DFT results

* Ag$_3$Co$_2$F$_7$ (space group #1), share: 35: PBE0 with 35% exact exchange energy gap E$_g$ from PBE0 with a mixing parameter of 35% 4.64 eV